Task: estimate the ωB97M-V//PBE0-D3(BJ) in PySCF result for the gas-phase reaction HfCl3(NEt2) → HfCl3(NHEt) + C2H4 (remark: not checked against measurements).
Answer: ΔH‡_298K for a single step 323.3 kJ mol⁻¹

Q: What does r2SCAN-D4//PBE0-D3(BJ) give for the gas-phase reaction Rh(C5Me5)(cod) + H2 → RhH(cod) + C5Me5H (cod: 1,5-cyclooctadiene) (remark: not checked against measurements; the saddle lies below the separated products; oxidative addition wasn't searched)?
A: The enthalpy of activation, ΔH‡, at T = 298 K for a single step, with separated reactants as the zero of enthalpy is 152.7 kJ mol⁻¹.

Q: What does PW6B95-D3(BJ)//ωB97X-D3(BJ) give for the gas-phase protolysis Co(CH2CHCH2)(CO)3 + HCOOH → Co(HCOO)(CO)3 + CH3CHCH2 (remark: the same calculation in ωB97M-V missed its lab check on activation energies)?
A: The Δ‡H at 298 K (singlet PES, referenced to separated reactants) is 113.7 kJ mol⁻¹.

Q: What does PW6B95-D3(BJ)//ωB97X-D3(BJ) give for the gas-phase oxidative addition WCp2 + HCl → WHCp2Cl (remark: the same calculation in ωB97M-V missed its lab check on activation energies; strong spin-orbit coupling is left out)?
A: The ΔH‡ (298 K, triplet path, vs. separated reactants) is -21.0 kJ mol⁻¹.

Task: estimate the PBE0-D3(BJ)//ωB97X-D3(BJ) result for the gas-phase silylation Cu(P(CH3)3)Cp + SiH4 → Cu(P(CH3)3)(SiH3) + CpH (remark: not checked against measurements).
Answer: Δ‡H at 298 K (singlet PES, referenced to separated reactants) 92.3 kJ mol⁻¹

Q: What does PW6B95-D3(BJ)//ωB97X-D3(BJ) give for the gas-phase ligand exchange Co(tmeda)Cl2 + Si2H6 → CoH(tmeda)Cl + SiH3SiH2Cl (tmeda: tetramethylethylenediamine) (remark: not checked against measurements; the saddle lies below the separated products)?
A: The ΔH‡ for the quartet channel at T = 298 K referenced to the isolated reactants is 87.6 kJ mol⁻¹.

Q: What does ωB97M-V//ωB97X-D3(BJ) give for the gas-phase reaction MoO2Br2 + Si(OCH3)(OSiH3)3 → MoO2(OSi(OSiH3)3)Br + CH3Br (second reactant: a molecular model of a methoxy group; surface modeled: silica) (remark: not checked against measurements)?
A: The Δ‡H at 298 K (singlet PES, referenced to separated reactants) is 187.0 kJ mol⁻¹.

Q: What does ωB97M-V//PBE0-D3(BJ) give for the gas-phase reaction Al(NEtMe)3 → Al(NHMe)(NEtMe)2 + C2H4 (remark: not checked against measurements)?
A: The ΔH‡_298K for a single step is 282.9 kJ mol⁻¹, the Gibbs free energy of activation at 298 K and 1 bar (one step) is 282 kJ mol⁻¹, the Gibbs free energy of activation at 500 K and 1 bar (one step) is 282 kJ mol⁻¹ and the Gibbs free energy of activation at 700 K and 1 bar (one step) is 282 kJ mol⁻¹.

Q: What does r2SCAN-D4//ωB97X-D3(BJ) give for the gas-phase reaction CH3CH2OH + Si(CH3)(OSiH3)3 → CH4 + Si(OSiH3)3(OCH2CH3) (second reactant: a molecular model of a methyl; surface modeled: a low-k organosilicate) (remark: not checked against measurements)?
A: The Δ‡H at 298 K (singlet PES, referenced to separated reactants) is 144.3 kJ mol⁻¹.

Task: estimate the ωB97M-V//PBE0-D3(BJ) result for the gas-phase reaction SbMe3 + NH3 → SbMe2(NH2) + CH4 (remark: not checked against measurements; the barrier from the reactants' complex may be much higher).
Answer: enthalpy of activation, ΔH‡, at T = 298 K for a single step, with separated reactants as the zero of enthalpy 193.9 kJ mol⁻¹, GTS − ΣG(separated reactants) at 298 K and 1 bar, one step 235 kJ mol⁻¹, GTS − ΣG(separated reactants) at 500 K and 1 bar, one step 262 kJ mol⁻¹ and GTS − ΣG(separated reactants) at 700 K and 1 bar, one step 290 kJ mol⁻¹

Task: estimate the ωB97M-V//ωB97X-D3(BJ) result for the gas-phase reaction HfCpCl3 + Si(OH)(OSiH3)3 → Hf(OSi(OSiH3)3)Cl3 + CpH (second reactant: a molecular model of a lone silanol; surface modeled: silica) (remark: not checked against measurements; another of the model's groups binds in the highest saddle, which may lie too low).
Answer: Δ‡H at 298 K (singlet PES, referenced to separated reactants) 46.7 kJ mol⁻¹

Task: estimate the PW6B95-D3(BJ)//ωB97X-D3(BJ) result for the gas-phase protolysis SiH2Cl2 + CH3CH(CH3)OH → SiH2ClOCH(CH3)2 + HCl (remark: the same calculation in ωB97M-V missed its lab check on activation energies).
Answer: Δ‡H at 298 K (singlet PES, referenced to separated reactants) 26.1 kJ mol⁻¹

Task: estimate the ωB97M-V//PBE0-D3(BJ) result for the gas-phase reaction Y(vinyl)3 → YH(vinyl)2 + C2H2 (remark: not checked against measurements; the saddle lies below the separated products).
Answer: ΔH‡_298K for a single step 148.7 kJ mol⁻¹, Gibbs free energy of activation at 298 K and 1 bar (one step) 150 kJ mol⁻¹, Gibbs free energy of activation at 500 K and 1 bar (one step) 150 kJ mol⁻¹ and Gibbs free energy of activation at 700 K and 1 bar (one step) 149 kJ mol⁻¹

Q: What does ωB97M(2)//PBE0-D3(BJ) give for the gas-phase reaction Hf(OiPr)4 → HfH(OiPr)3 + Me2CO (remark: not checked against measurements; the saddle lies below the separated products)?
A: The ΔH‡_298K for a single step is 180.4 kJ mol⁻¹.

Task: estimate the ωB97M-V//PBE0-D3(BJ) result for the gas-phase reaction SiH2Me2 + HF → SiH2MeF + CH4 (remark: not checked against measurements; the barrier from the reactants' complex may be much higher).
Answer: enthalpy of activation, ΔH‡, at T = 298 K for a single step, with separated reactants as the zero of enthalpy 139.6 kJ mol⁻¹, GTS − ΣG(separated reactants) at 298 K and 1 bar, one step 180 kJ mol⁻¹, GTS − ΣG(separated reactants) at 500 K and 1 bar, one step 208 kJ mol⁻¹ and GTS − ΣG(separated reactants) at 700 K and 1 bar, one step 236 kJ mol⁻¹

Q: What does ωB97M(2)//PBE0-D3(BJ) give for the gas-phase reaction Hf(MeCp)2Me(OMe) + HF → Hf(MeCp)MeF(OMe) + MeCpH (remark: not checked against measurements; the barrier from the reactants' complex may be much higher)?
A: The enthalpy of activation, ΔH‡, at T = 298 K for a single step, with separated reactants as the zero of enthalpy is 58.8 kJ mol⁻¹.